Computed values

r2SCAN predicts that an O atom (bonded to 3 Ga; 2.88 Å from the defect) at an O vacancy holding two H (charge +2; as one H on metal and a hydroxyl; the missing O was bonded to 2 Ga and 1 Zn; nearest metals Ga at 1.8 Å, Zn at 2.2 Å, Ga at 2.9 Å, Zn at 3.1 Å and Ga at 3.2 Å) in a-GaZnO (Ga:Zn = 1:1) (remark: not checked against measurements; a learned potential made the glass; without the cell's charged background, about 0.2 eV higher per unit of positive charge; with the core hole its sign may differ) has an initial-state O 1s core-level binding energy shift relative to the O average in the defect-free film of 0.67 eV and an initial-state O 1s core-level binding energy shift relative to the same atom in the defect-free structure of 0.17 eV.
r2SCAN gives VSi₂ in P6₂22 (C40 phase, pure shear stress on the (0001) plane in the [01-10] direction) (remark: this method missed its lab check) a τ_ideal (true shear stress, first peak) of 24.6 GPa and a ratio of ideal shear strength to shear modulus of 0.168.
RPBE//rev-vdW-DF2 gives the reaction Ni(Me-amd)* → Ni(CH3NC(CH3)NCH2)* + H* on Ni/Si-terminated NiSi(010) (axes b < a < c) (Me-amd: N,N'-dimethylacetamidinate) an intrinsic activation energy of the surface step, from the adsorbed reactant of 1.35 eV.
G0W0@ωB97X-D3(BJ)//ωB97X-D3(BJ) predicts that gaseous Rh(NH3) (name: amminerhodium) (remark: not checked against measurements) has a BE of occupied level 1 (levels counted from the highest, degeneracies grouped) of 5.5 eV, a BE of occupied level 2 (levels counted from the highest, degeneracies grouped) of 6.5 eV, a BE of occupied level 3 (levels counted from the highest, degeneracies grouped) of 6.5 eV, a BE of occupied level 4 (levels counted from the highest, degeneracies grouped) of 6.9 eV, a BE of occupied level 5 (levels counted from the highest, degeneracies grouped) of 7.2 eV and a BE of occupied level 6 (levels counted from the highest, degeneracies grouped) of 8.0 eV.
PBEsol at r2SCAN's lattice gives a complex of an Al-for-Hf substitution and a H interstitial defect (Al_Hf–Hᵢ) in ferroelectric orthorhombic HfO₂ (charge 0, C1 symmetry, local vibrational mode: the 2nd highest of 2, a bend or wag of H across its bond to O) a ν_harm of 1109 cm⁻¹.
rev-vdW-DF2 predicts that the reaction AlH(CH3)2* → Al(CH3)2* + H* on Al/Ni-terminated NiAl(110) precovered with 3.2 PF3 per nm² (0.94 nm² cell) (remark: this method missed its lab check on clean surfaces' barriers) has an intrinsic activation energy of the surface step, from the adsorbed reactant of 0.09 eV, a reverse barrier height, E_b,rev, from products at infinite separation on the surface of 0.20 eV, an apparent activation barrier, referenced to the gas-phase reactant of -1.52 eV and a change in transition-state energy from the clean surface, with both energies relative to the gas of 0.20 eV.
ωB97M-V/SMD//B3LYP-D4 with 12 explicit outer waters predicts that the aqueous equilibrium [Ag(C2H2N3)(H2O)] + C2H2N3⁻ ⇌ [Ag(C2H2N3)2]⁻ + H2O (ligand, in any protonation state: 1,2,4-triazole) (remark: this method missed its lab check; the method's mean absolute error on like measurements is 2.5 log units) has a decadic logarithm of the complexation constant at 25 °C of 5.5 and a standard Gibbs free energy change for the reaction at 25 °C of -31.3 kJ/mol.
PBEsol on HSE06 geometries predicts that a complex of a Mg-for-Si substitution and a vanadium-for-Si substitution in 4H-SiC in P6₃mc (4H polytype, charge 0, spin 1/2, on the hexagonal site of Si and the quasi-cubic site of Si, about C1 symmetry, nucleus: C with 4 Si at 1.88 to 1.90 Å, 2.89 Å from the atom with the most spin) has a carbon-13 contact hyperfine coupling of 8.26 MHz, an axial component b of the carbon-13 hyperfine tensor (A∥ = a + 2b) of 8.79 MHz and a ∫(ρ↑ − ρ↓) dV over the atom's Voronoi cell of 0.079 electrons.
HSE06 on r2SCAN geometries gives an O atom (bonded to 2 In and 1 Zn; 2.82 Å from the defect) at an O vacancy with one H 2.6 Å away (charge -1; as H on metal; the missing O was bonded to 2 In and 1 Zn; the metals nearest to the vacant site are In at 1.5 Å, In at 1.9 Å, Zn at 3.3 Å, Zn at 3.4 Å and Zn at 3.5 Å) in a-InGaZnO₄ at a low density of 5.53 g/cm³ (remark: such values missed their lab check; a learned potential made the glass; the structure isn't a minimum in HSE06; metals trap two of the electrons, and in HSE06 such forms are almost never as stable as charge +1) a ¹⁷O quadrupole coupling constant (C_Q) of 3.59 MHz.
dielectric-dependent r2SCAN hybrid on r2SCAN geometries predicts that C on As's site at the As core of the 90° Shockley partial in BAs in F-43m (Burgers vector 1/6⟨112⟩, line along ⟨110⟩, glide plane (111), core structure: glide set, with the double-period reconstruction, one defect per 13.5 Å of line) (remark: the same calculation in r2SCAN missed its lab check in Si; includes the potential of a charged line, which depends on the cell) has a defect–dislocation binding energy for q = -1, positive for attraction of 1.30 eV.
r2SCAN+rVV10 predicts that GaN(0001) after 7.6 HCl per nm² adsorb on a surface having three Ga–OH and one Ga–H₂O per four top-layer Ga atoms (in-plane supercell area: 1.05 nm2) (remark: a rebuilt layer, which a real surface needn't reach; from a provisional projection; the polar slab has an unscreened field; the starting surface has a lower form) has a mean ICOHP for H-N pairs where the added H binds to 1 N of -8.93 eV and a mean H-N bond order (ICOBI) for added H bonded to 1 N of 0.81.
r2SCAN+rVV10//rev-vdW-DF2 predicts that CH₂CHCH₂-precovered (6.3 nm⁻²), Si-terminated CoSi₂(111) with adsorbed SiH₂CH₃ (periodic surface cell of 1.12 square nanometres) (remark: the same calculation in rev-vdW-DF2 missed its lab check on clean surfaces; the surface itself rearranges; the layer rearranges into a higher form than its reference, and a lower one may exist; the search may have missed a lower arrangement of the layer) has a ΔE_form with CH₄, SiH₄ and H₂ gases as the energy reference of 0.80 eV and a ΔΔE_ads vs. clean surface (positive = weaker binding) of 1.55 eV.
optB88-vdW//rev-vdW-DF2 predicts that the reaction SiH3CH3* → SiH2CH3* + H* on Si-terminated Mo3Si(110) precovered with 17.7 Mo per nm² (1.35 nm² cell) (remark: the same calculation in rev-vdW-DF2 missed its lab check on clean surfaces' barriers; no saddle, as the path falls straight to the products; a reactant or product has no intact minimum; further bonds break past the saddle) has a barrier along the proposed path, relative to the gas-phase reactant of -1.19 eV.
r2SCAN predicts that Ir on Al's site in wurtzite AlN in P63mc (net spin 1 μB at charge +1 and 2 μB at charge 0) (remark: such values missed their lab check) has a Franck–Condon energy E_FC in final charge state +1, from the ground-state geometry of initial charge state 0 of 0.65 eV, a Huang-Rhys parameter for charge state +1, from the relaxed geometry of charge state 0 of 12, an energy of the effective phonon mode at charge +1, 1D configuration coordinate for the +1/0 transition of 44 meV, a Franck–Condon energy E_FC in final charge state 0, from the ground-state geometry of initial charge state +1 of 0.68 eV, a Huang-Rhys parameter for charge state 0, from the relaxed geometry of charge state +1 of 13 and an energy of the effective phonon mode at charge 0, 1D configuration coordinate for the +1/0 transition of 44 meV.
DD-r2SCAN gives a N-for-O substitution (NO) in rocksalt MgO (total magnetic moment 1 μB for q = 0 and 0 μB for q = -1) (remark: such values missed their lab check) a Franck–Condon energy E_FC in final charge state 0, from the ground-state geometry of initial charge state -1 of 1.37 eV, a Huang-Rhys parameter for charge state 0, from the relaxed geometry of charge state -1 of 20, an energy of the effective phonon mode at charge 0, 1D configuration coordinate for the 0/-1 transition of 64 meV, a Franck–Condon energy E_FC in final charge state -1, from the ground-state geometry of initial charge state 0 of 1.39 eV, a Huang-Rhys parameter for charge state -1, from the relaxed geometry of charge state 0 of 19 and an energy of the effective phonon mode at charge -1, 1D configuration coordinate for the 0/-1 transition of 66 meV.
r2SCAN predicts that Ni diffusing interstitially in Cu₂O in Pn-3m (path: the lowest for long-range travel, charge +1) (remark: a rival form or path lies close; the supercell may bias an open shell's anisotropy; a doubtful electronic state; not checked against measurements) has an E_m(ΔV/V_0 = -1.5%, hydrostatic strain) of 0.497 eV, an E_m(ΔV/V_0 = +1.5%, hydrostatic strain) of 0.637 eV, a minimum hopping barrier among orientations at ε_biaxial = -2% in the (001) plane of 0.512 eV, a minimum hopping barrier among orientations at ε_biaxial = +2% in the (001) plane of 0.525 eV, a diffusion barrier for the most favourable orientation under uniaxial [110] loading, strain -1% of 0.552 eV and a diffusion barrier for the most favourable orientation under uniaxial [110] loading, strain +1% of 0.547 eV.
r2SCAN with half a core hole gives an O atom (neighbours Ga at 1.83 Å (which has 5 O), Zn at 1.92 Å (4 O), Zn at 1.93 Å (3 O); 2.93 Å from the defect) at an O vacancy (charge 0; the missing O was bonded to 1 Ga and 3 Zn; nearest metals Zn at 1.4 Å, Zn at 1.8 Å, Zn at 1.8 Å, Ga at 3.2 Å and Zn at 3.2 Å) in amorphous Ga-Zn oxide (Ga:Zn = 1:2) (remark: such values missed their lab check; a learned potential made the glass; includes a lasting rearrangement of the glass) a shift in the O K-edge absorption threshold with respect to the same atom without the defect of 0.36 eV and an O K-edge NEXAFS centroid shift referenced to the same atom without the defect of 0.00 eV.
r2SCAN ΔSCF on r2SCAN+rVV10 geometries gives a surface Zn atom (bonded to 4 O; 1.3 Å below the adsorbate-free surface's top heavy atom; one of 3 alike) beside reacted ZnEt2 (split into C2H5Zn (on O) and C2H5 (on Zn)) on hydroxylated wurtzite ZnO(0001) (5.6 bridging OH/nm²) (adsorbed at an areal density of 0.92/nm²) (remark: its lab check passed, but had no case like this; the slab has an unscreened polarization field; the slab's own field lowers the top's lines by roughly 0.2 eV against the substrate's; other products may be lower) a XPS chemical shift of Zn 2p3/2 from the substrate component of 0.61 eV and an initial-state Zn 2p3/2 chemical shift referenced to the substrate signal of 0.40 eV.
HSE06 gives Fe on Y's site in cubic Y2O3 in Ia-3 (in its lowest form at each charge) (remark: the supercell may bias an open shell's anisotropy; not checked against measurements) a formation energy change ΔE_form of the defect in charge state 0 for a -1.5% hydrostatic change in cell volume of -168 meV, a formation energy change ΔE_form of the defect in charge state 0 for a +1.5% hydrostatic change in cell volume of 160 meV, a change in defect formation energy at -2% biaxial strain in the (001) plane, most favorable orientation, charge state 0 of -235 meV, a change in defect formation energy at +2% biaxial strain in the (001) plane, most favorable orientation, charge state 0 of 209 meV, a formation energy at -1% strain under [110] uniaxial stress relative to the unstrained crystal, charge state 0, energetically most favourable orientation of -61 meV and a formation energy at +1% strain under [110] uniaxial stress relative to the unstrained crystal, charge state 0, energetically most favourable orientation of 29 meV.
r2SCAN on r2SCAN+rVV10 geometries predicts that one Ar atom in vitreous HfAl₂O₅ (at one cell's bottleneck, in a ring of 4 Al, 1 Hf and 5 O atoms, centred 1.89 Å from the nearest atom of the undisturbed glass, closest contact Ar to Al 2.35 Å) (remark: not checked against measurements; a learned potential made the glass; bonds of the glass change; one of the path's saddles is unconfirmed, so the barrier may be too low) has a percolation barrier for permeation through the glass, measured from the free gas of 5.22 eV and an activation energy for diffusion, from the most stable site to the top of the easiest path through the glass of 3.84 eV.
r2SCAN with a full core hole gives an O atom (neighbours In at 2.14 Å (which has 5 O), In at 2.24 Å (6 O), In at 2.26 Å (5 O), In at 2.30 Å (6 O)) in In-Ga-Zn oxide (amorphous, 2:1:3 metal atomic ratio) (quenched sample no. 4, free of defects, convolved with a 1 eV broadening function, energies calibrated on the observed peak of ZnO) (remark: such values missed their lab check; a learned potential made the glass) a X-ray absorption onset E_onset at the O K edge (0.25 Mb criterion) of 531.44 eV, an absorption-weighted mean photon energy ⟨E⟩ at the O K edge from 528 to 548 eV of 538.16 eV, an O K-edge XAS peak position (1st of 3 peaks) of 533.0 eV, a photon energy of O K-edge absorption peak 2 of 3 of 537.7 eV and a position of the 3rd of 3 oxygen K-edge X-ray absorption peaks of 546.8 eV.
ωB97M-V//ωB97X-D3(BJ) predicts that the gas-phase silylation SiH2I2 + SiHCl3 → SiHI2SiCl3 + H2 (remark: not checked against measurements) has an enthalpy of reaction at 298 K of 9.5 kJ/mol, a ΔG_r at 1 bar and 100 °C of 27.5 kJ/mol, a ΔG_r at 1 bar and 200 °C of 33.1 kJ/mol, a ΔG_r at 1 bar and 300 °C of 38.6 kJ/mol and a ΔG_r at 1 bar and 400 °C of 44.1 kJ/mol.
PBEsol on HSE06 geometries predicts that an Ir-for-Sn substitution (IrSn) in rutile SnO₂ in P4₂/mnm (charge +2, spin 1/2, about D2h symmetry, nucleus: O with 1 Ir at 1.87 Å and 2 Sn at 2.24 Å, 1.87 Å from the atom with the most spin, mean of 2 alike) has a ¹⁷O A_iso of 1.65 MHz, an anisotropic part b of the ¹⁷O hyperfine interaction (A∥ = a_iso + 2b) of 8.00 MHz, a ¹⁷O C_Q of -3.22 MHz and a ∫(ρ↑ − ρ↓) dV over the atom's Voronoi cell of 0.033 electrons.
RPBE on rescaled r2SCAN geometries predicts that a F interstitial defect (Fᵢ) in Ta₂C in P-3m1 (most stable position, F coordination: 4 Ta, F source: F₂(g)) (remark: not checked against measurements) has a heat of solution without zero-point correction of -0.30 eV and a dissolution energy with r2SCAN zero-point correction of -0.23 eV.
r2SCAN predicts that an O atom (bonded to 4 In; 3.60 Å from the defect) at an O vacancy holding one H (charge -1; as H on metal; the missing O was bonded to 4 In; nearest metals In at 1.9 Å, In at 1.9 Å, In at 2.2 Å, In at 2.7 Å and In at 3.9 Å) in In-Ga-Zn oxide (amorphous, 4:1:1 metal atomic ratio) (remark: such values missed their lab check; a learned potential made the glass; it may ionize in a larger cell; metals trap two of the electrons, and in HSE06 such forms are almost never as stable as charge +1; the sign means little, as η is near 1) has a ¹⁷O quadrupole coupling constant (C_Q) of -3.16 MHz and a quadrupolar asymmetry parameter η_Q of 0.91.
ωB97M-V/SMD//B3LYP-D4 gives the second transition state in the aqueous cleavage of the Si-O bond of Si(CH=CH2)(CH3)2-OSiH3 (a cluster model of a silylated oxide or low-k film) by HF2⁻ (3 further explicit waters, etchant at 1 mol/L, associative path; at this point: Si-O breaks and H transfer) a Si-O Wiberg bond order (bond to the leaving group) of 0.30, a q_IAO(central Si) of 1.52 e and a partial charge on the leaving oxygen from intrinsic atomic orbital analysis of -0.92 e.
PBEsol predicts that the solute Co on the (111) surface of Rh in Fm-3m (unreconstructed vicinal (332) surface, close-packed B-type steps (triangular microfacet), terrace width 12.3 Å, Co adatom in an fcc hollow site on the terrace, one per 8.0 Å of step length) has a height relative to the unrelaxed terrace of 1.66 angstrom and a nearest Co–Rh separation of 2.33 angstrom.
r2SCAN on HSE06 geometries gives a Co interstitial defect (Coᵢ) in α-Al₂O₃ (0 charge state, S = 1/2, symmetry close to C1) (remark: this charge is never the stable one) a total net spin on aluminum atoms of -0.11 electrons, a total net spin on cobalt atoms of 1.09 electrons and a total net spin on oxygen atoms of 0.02 electrons.
r2SCAN+rVV10 with HSE06 band edges gives vanadium (V, which isn't a vacancy) on Al's site in GaAlSb2 in P-4m2 (an ordered alloy, in the growth that favours it most, with chemical potentials relative to the elements of -0.36 eV for V and -0.36 eV for Al) (remark: a lower state may be missing; not checked against measurements) an E_f(q = +2, E_F = E_VBM) of 2.22 eV.
r2SCAN+rVV10//rev-vdW-DF2 gives Ir(C2H4)2Cp adsorbed on Ir(211) (remark: the same calculation in rev-vdW-DF2 missed its lab check on binding energies; an adsorbate's ring lies on the surface, and has nearly left its metal; some starts fell apart, so it may be short-lived) an adsorption free energy in the harmonic approximation at 200 °C and 10 Pa of -4.30 eV, an adsorption free energy in the harmonic approximation at 300 °C and 10 Pa of -4.00 eV and an adsorption free energy in the harmonic approximation at 400 °C and 10 Pa of -3.70 eV.
ωB97M-V/C-PCM//B3LYP-D4 predicts that the aqueous cleavage of the Si-H bond of SiH(GeH3)(OH)-H (a cluster model of SiGe) by OH⁻ (3 further explicit waters, etchant at 1 mol/L, associative path) (remark: this method missed its lab check) has a Gibbs free energy of the product complex relative to the separated reactants at 25 °C of -91.5 kJ/mol.
PBEsol on HSE06 geometries gives a complex of a La-for-Hf substitution and a Mg-for-Hf substitution (LaHf–MgHf) in HfZrO₄ in Pc (polar orthorhombic phase, Hf and Zr in alternate (001) planes, charge 0, spin 1/2, about C1 symmetry, nucleus: La with 8 O at 2.20 to 2.98 Å, part of the defect, 4.46 Å from the atom with the most spin) (remark: a lower, rearranged state exists) a ∫(ρ↑ − ρ↓) dV over the atom's Voronoi cell of 0.001 electrons.